DFT results

When the etch step PF3(g) → F (on 1 Si) + PF2 (on 1 Si) (PF3 breaking its P-F bond) on bare p(2×2)-reconstructed Si(100) surface (buckled dimers) (1.18 nm² cell) is calculated with r2SCAN+rVV10, the fluorine–phosphorus separation in the transition state for the bond that breaks is 1.68 Å.